* a-InGaZnO4 cooled at a rate of 3 × 10¹² K/s, In atom (bonded to 6 O at 2.07 to 2.29 Å), melt-quench model no. 3, without defects: r2SCAN with semicore states (remark: such values missed their lab check, which had only other elements; a learned potential made the glass) indium-115 quadrupolar coupling C_Q 217 MHz
* OH⁻-induced splitting of the B–O bond in the borosilicate glass model BF2-OSi(OH)3 under aqueous conditions, 3 additional explicit H₂O, etchant at 1 mol L⁻¹, associative reaction path: LC-ωPBE-D3(BJ)/SMD//B3LYP-D4 (remark: this method missed its lab check) Gibbs free energy of the reactant complex relative to the separated reactants at 25 °C -18.8 kJ mol⁻¹, Gibbs free energy of the intermediate (adduct) relative to the separated reactants at 25 °C -111.5 kJ mol⁻¹, free energy of the product complex with respect to the isolated reactants at 25 °C -109.0 kJ mol⁻¹
* organosilicate glass (SiCOH) with one methyl group to three Si (modelled as Si30C10O55H30), one NH3 molecule, at one cell's lowest site, centred 2.63 Å from the nearest atom of the undisturbed glass, closest contact H to O 2.51 Å, at rest: r2SCAN+rVV10 (remark: the glass is a bond-switching model) highest harmonic eigenfrequency of the guest with the glass immobilised 3550 cm⁻¹, harmonic wavenumber ν̃ of the 2nd highest guest mode in a rigid glass matrix 3550 cm⁻¹, 3rd highest harmonic vibrational wavenumber of the guest in the rigid glass 3430 cm⁻¹, 4th highest harmonic normal-mode frequency of the gas species with the glass network fixed 1650 cm⁻¹, 5th highest harmonic normal-mode frequency of the gas species with the glass network fixed 1640 cm⁻¹, 6th highest harmonic normal-mode frequency of the gas species with the glass network fixed 1060 cm⁻¹
* gas-phase dissociative electron attachment e⁻ + LaCl2(NHMe) → LaCl2 + NHMe⁻: CCSD(T)//ωB97X-D3(BJ) (remark: not checked against measurements) thermochemical reaction threshold ΔE(0 K) 3.54 eV
* Sc/W co-substituted Hf0.5Zr0.5O2 (monoclinic, P21/c) with cation fractions of 6.25% and 3.12%, respectively, cell and ions relaxed to zero stress, single Zr15Hf14Sc2WO64 SQS cell: r2SCAN+rVV10 (remark: not checked against measurements) mean high-frequency relative permittivity 4.81
* gaseous AlBr, name: aluminium monobromide: ωB97X-D3(BJ) E_ZPE 0.024 eV, harmonic frequency 389 cm⁻¹
* SiOH* → OH* + Si* step on the Si-terminated Mo3Si(110) slab: rev-vdW-DF2 oxygen-silicon distance in the activated complex (bond being broken) 1.77 Å, magnitude of the TS imaginary frequency with the slab atoms held fixed 119 cm⁻¹, net QTAIM charge on the adsorbate in the transition state -0.24 e, ΔE_ZPE‡ for the forward reaction -0.02 eV
* wurtzite AlN with Zn on 16.7% of the cation sites and Si on 16.7% of the cation sites, (0001) film at +1% biaxial strain, one quasi-random Al32Zn8Si8N48 cell, single domain: DFT (r2SCAN) (remark: not checked against measurements) stiffness matrix element C11 365 GPa, stiffness matrix element C12 119 GPa, stiffness matrix element C13 102 GPa, stiffness matrix element C33 362 GPa, stiffness matrix element C44 114 GPa
* the gas-phase dissociative ionization e⁻ + Mg(CF3)Cl → Mg(CF3) + Cl⁺ + 2 e⁻: r2SCAN-D4//ωB97X-D3(BJ) (remark: not checked against measurements) thermochemical reaction threshold ΔE(0 K) 17.70 eV
* free-standing (11-20)-cut membrane of corundum-structured Al2O3 (R-3c) comprising 6 cationic layers, indexed with a = 4.8 Å, b = 4.8 Å, c = 13.0 Å, coverage of 4 HF per 36 Å² on each surface: one-shot HSE06 on r2SCAN+rVV10 orbitals and geometries (remark: not checked against measurements; some molecules are loosely bound and turn easily; sensitive to the arrangement of H; the k-mesh can miss a band edge) ionisation energy I (mean of top and bottom faces) 8.89 eV, EA (average of both surfaces) 1.08 eV, calculated Eg (counting any surface states) 7.80 eV
* rutile TiO2 with 1 Ti replaced by Al and 1 O by Cl in a supercell of 16 formula units, most stable configuration found, cell and ions fully relaxed, Cm symmetry: r2SCAN+rVV10 (remark: not checked against measurements; the rutile cell can't hold a distortion that may lower it) VBM O fraction 0.94, fractional contribution of titanium to the conduction band edge 0.94, fractional contribution of oxygen to the conduction band edge 0.06
* gaseous triphenylbismuth (BiPh3), C atom (bonded to 2 C and Bi; one of 3 alike), molecule in isolation: HSE06 ΔSCF on r2SCAN+rVV10 geometries (remark: its lab check passed, but lacked some of these elements) EB(C 1s) (E_vac = 0, calibrated to one experimental line) 289.31 eV, C 1s XPS peak shift in binding energy, referenced to C with 4 bonded H neighbours in CH4 vapour -1.53 eV